DFT results

Compound, Space group, Case, Method, Remark, ω_max(Γ) [cm⁻¹]
wurtzite AlP, "P6_3mc, No. 186", "+3% [1-100] uniaxial strain, lateral dimensions fixed", DFT-PBE, without LO-TO splitting, 410
cubic Cr2CoGa, "Fm-3m, No. 225", -, PET-OMat-S (machine-learned potential), without LO-TO splitting, 265